crystal, symmetry, system, functional, remark, result
reactant complex of the gas-phase ligand exchange W((CH3)3CN)2(N(CH3)2)2 + BH3 → WH((CH3)3CN)2(N(CH3)2) + BH2N(CH3)2, -, calculated as a singlet, ωB97M-V//ωB97X-D3(BJ), not checked against measurements, relative enthalpy ΔH at 298 K (isolated reactants taken as zero) -164.8 kJ/mol
"a single Al adatom at an A step (with a square microfacet), with Sb in every second site of its edge, of Al(111)", -, -, DFT-PBEsol, "the same calculation in r2SCAN+rVV10 missed its lab check on barriers; the adatom is metastable, as it's lower once it enters or rearranges the surface; the added element's arrangement is assumed", "hopping activation energy on the upper side of the step, on the terrace 0.054 eV; activation energy for adatom hopping along the foot of the step 0.240 eV; interlayer hopping barrier E_a, upper step edge → lower terrace 0.481 eV; step-edge (Ehrlich–Schwoebel) barrier for interlayer hopping, descent saddle minus terrace saddle 0.582 eV; activation energy for step descent via the exchange mechanism, starting at the upper edge 0.039 eV; Schwoebel barrier for exchange at the step edge (descent saddle less terrace saddle) 0.139 eV"
Pt diffusion along the fcc Cu Σ3[11̄0](111) STGB, -, -, DFT-PBEsol, the same calculation in r2SCAN missed its lab check, energy difference between substitutional Pt and the most stable state of Pt there 0.00 eV; energy of the Pt–vacancy complex on Cu sites above the most stable Pt configuration there 1.23 eV
gaseous [MgF2]2, -, name: magnesium difluoride dimer, binary-encounter-Bethe (BEB) theory on Hartree-Fock orbitals with an ωB97M-V threshold, this method missed its lab check; its ionization threshold is unsure, total electron ionization (EI) cross-section maximum 7.92 Å²
amorphous Si2N2O, -, "reaction Si-N + HCl → Si-Cl + H-N of one molecule with one Si-N bond, at one 1.73 Å bond picked for a low transition state, with the attacked Si bonded to 1 O and 3 N, and the leaving N to 3 Si at angles of 93° and 156° to the bond", r²SCAN on r²SCAN+rVV10 geometries, "barely checked against measurements; a learned potential made the glass; probably about 0.2 eV too low, to judge by coupled cluster on molecules; the attacked bond doesn't fully break; a higher saddle may lie on the way", barrier height ΔE‡ relative to the infinitely separated molecule and glass 1.29 eV; barrier to reaction from the molecule's energetically most favourable state beside the bond 0.65 eV
α-cristobalite SiO₂(101) with 4.9 Q³ silanols/nm², -, "C atom (in C12H21O5Ti; bonded to 3 C and Ti; C-C 1.46 to 1.53 Å, C-Ti 2.18 Å) of the adsorbed product of the step O-Ti(C5Me5)(OMe)2* + O3 → O-Ti(OMe)2(C5Me5O3)* (earlier: Ti(C5Me5)(OMe)3 binds at O-H and loses OMe as MeOH), at a coverage of 0.61/nm²", PBEsol ΔSCF on r²SCAN+rVV10 geometries, not checked against measurements; the product may have lower forms, core-level C 1s binding-energy shift (relative to C bonded to 3 C and Ti in gaseous Ti(C5Me5)(OMe)3) -0.08 eV
"bond-breaking attack by aqueous HF, with HCl present, on the Si–O bond of the low-k SiOCH model cluster Si(OSiH₃)(CH₃)₂–OSiH₃", -, associative route in 1 M pre-associated etchant with 3 extra explicit solvent waters, ωB97M-V/C-PCM//B3LYP-D4, this method missed its lab check, "overall free-energy barrier ΔG‡ (25 °C, largest climb from the reactants or any earlier minimum) 81.8 kJ/mol; log10 of the per-bond transition state theory rate in s⁻¹ at 25 °C with 1 M preformed etchant complex -1.5"
tetragonal ordered AlSb₀.₅As₀.₅, P4̄m2, "Niᵢ, ordered alloy, chemical potentials referenced to the elemental phases", rev-vdW-DF2 with HSE06 band edges, a lower state may be missing; not checked against measurements, formation energy for E_F in the middle of the band gap 1.08 eV; most stable charge state with the Fermi level at midgap 0.00 e
a single Ag adatom on monolayer 1T-ZrS2, -, -, rev-vdW-DF2, the same calculation in r2SCAN+rVV10 missed its lab check on barriers, hopping diffusion barrier E_hop along the lowest-barrier direction 0.156 eV
In-Ga-O in the amorphous phase (In:Ga at. ratio 2:1), -, "O atom (bonded to 2 In and 1 Ga; 3.64 Å from the defect) at interstitial H (charge -1; as H on metal; nearest metals In at 1.8 Å, Ga at 2.5 Å, Ga at 2.8 Å, Ga at 2.9 Å and Ga at 3.0 Å)", DFT (r2SCAN), such values missed their lab check; a learned potential made the glass; usually not the lowest form at this charge; includes a lasting rearrangement of the glass, ¹⁷O QCC (C_Q) 5.12 MHz; asymmetry parameter of the nuclear quadrupole interaction 0.19
an O vacancy with 2 N in place of 2 O beside it near the interface of amorphous Al2O3 on β-Ga2O3(-201), -, 1.1 Å into the β-Ga2O3 from interface 1, hybrid DFT (HSE06), one site in one model, "net spin moment, q = -2 0.00 Bohr magnetons"
"(Zn, Ti) co-doped layered hexagonal Al₀.₆₇Sc₀.₃₃N with 8.33% Zn and 8.33% Ti on the cation sites, layers held flat", -, "fully relaxed, single Al₂₄Sc₁₆Ti₄Zn₄N₄₈ SQS", r²SCAN+rVV10, -, volume per cation 22.37 Å3; c/a ratio 1.254
vitreous GeO₂, -, one HF molecule, transition-state theory on r²SCAN on r²SCAN+rVV10 geometries, "not checked against measurements; a learned potential made the glass; uncertain by an order of magnitude or more; a real film may be far more permeable; in some cells a lower path may be missing, or the gas reacts beyond the saddle, or one of the path's saddles is unconfirmed, so the barrier may be too low", "base-10 logarithm of the dilute-gas permeability P in mol/(m s Pa) at 200 °C, median across 5 cells -15.1; base-10 logarithm of the dilute-gas permeability P in mol/(m s Pa) at 400 °C, median across 5 cells -15.0"
(0001)-oriented β-Si₃N₄ with 6.0 NH₂ and 6.0 NH surface species per nm², -, "band of the scissor of CH2 bonded to two C (2 modes per cell) at the reacting site after the step Ru(chd)(CO)3 → Ru(chd)(CO)2* + CO (chd = 1,3-cyclohexadiene), lateral cell size 1.5 nm²", DFT-PBEsol, such values missed their lab check in r2SCAN+rVV10; the product may have lower forms, intensity-weighted band center in the harmonic approximation 1444 cm⁻¹
hydroxylated (1̄11) face of monoclinic-phase ZrO₂ bearing 4.5 bridging OH groups per square nanometer, -, "C atom (bonded to 3 H and C) of intact adsorbed MeCHO, at a coverage of 0.75/nm²", HSE06 ΔSCF on r²SCAN+rVV10 geometries, "its lab check passed, but had no case like this; a bond of the surface opens", "C 1s BE (vs. E_vac of the adsorbate-free surface, one-point calibration to experiment) 289.93 eV"
In-Zn-O in the amorphous phase (In:Zn at. ratio 1:2), -, "O atom (bonded to 1 In and 3 Zn; 3.17 Å from the defect) at interstitial H (charge -1; as a hydroxyl; nearest metals Zn at 2.2 Å, Zn at 2.5 Å, Zn at 2.6 Å, In at 2.8 Å and In at 2.9 Å)", DFT (r2SCAN), "not checked against measurements; a learned potential made the glass; it may ionize in a larger cell; metals trap two of the electrons, and in HSE06 such forms are almost never as stable as charge +1; without the cell's charged background, about 0.2 eV higher per unit of positive charge; with the core hole its sign may differ", "ΔE_B(O 1s, initial state) with respect to the pristine-film O average -0.48 eV; initial-state contribution to the O 1s binding energy shift, referenced to the same atom with no defect present -0.54 eV"